DFT (PBEsol) predicts that tetragonal WMoGeSi3 (P4mm, no. 99) (biaxial ε_∥ = +2%, (001) plane) has a DOS near E_F (about ±0.2 eV) of 0.111 states/eV per atom.
DFT (r2SCAN) predicts that trigonal TiScO3 (P3m1, no. 156) (at 5 gigapascals) has a DOS near E_F (about ±0.2 eV) of 0.404 states/eV per atom, a spin polarisation of the electronic states near the Fermi level of 100 % and a largest atomic spin magnetic moment of 0.886 μ_B.
DFT (r2SCAN) gives hexagonal zinc silicon nitride (P-6m2, no. 187) a DOS near E_F (about ±0.2 eV) of 0.258 states/eV per atom and a Fermi velocity averaged over the Fermi surface of 5.162 10⁵ m/s.
DFT (PBE) gives Li3Al2 (R-3m) (+3% biaxial strain in the (0001) plane) a DOS near E_F (about ±0.2 eV) of 0.208 states/eV per atom, a strain energy of 11.48 meV atom⁻¹ and a mean in-plane stress σ_∥ (positive = tensile) of 3.495 GPa.
DFT (PBEsol) gives orthorhombic GeSiCSn (Pmm2, no. 25) a DOS near E_F (about ±0.2 eV) of 0.267 states/eV per atom and a Fermi velocity averaged over the Fermi surface of 8.320 10⁵ m/s.
DFT (r2SCAN) predicts that rhombohedral CoNiSi4 (R-3m, no. 166) ((0001) biaxial strain, ε_∥ = +2%, ε_⊥ = 0) has a DOS near E_F (about ±0.2 eV) of 0.177 states/eV per atom, a strain energy of 13.45 meV atom⁻¹ and a mean in-plane stress σ_∥ (positive = tensile) of 8.242 GPa.
DFT (PBEsol) predicts that tetragonal CsAgF3 (I4/mcm, no. 140) has a DOS near E_F (about ±0.2 eV) of 0.209 states/eV per atom.
DFT (PBE) predicts that B11 TiCu has a DOS near E_F (about ±0.2 eV) of 0.599 states/eV per atom and a Fermi velocity averaged over the Fermi surface of 3.938 10⁵ m/s.
rSCAN gives tetragonal caesium superoxide a DOS near E_F (about ±0.2 eV) of 2.294 states/eV per atom and a Fermi velocity averaged over the Fermi surface of 0.937 10⁵ m/s.
DFT (r2SCAN) gives monoclinic Ni4SiGe3 (Pm, no. 6) (biaxial ε_∥ = +1%, (001) plane) a DOS near E_F (about ±0.2 eV) of 0.287 states/eV per atom.
PBE+SOC predicts that trigonal TaSi3C4 (P3m1, no. 156) has a DOS near E_F (about ±0.2 eV) of 0.339 states/eV per atom.
DFT (r2SCAN) predicts that tetragonal Li2TaNbS6 (P4/m, no. 83) (at 6 gigapascals) has a DOS near E_F (about ±0.2 eV) of 0.162 states/eV per atom.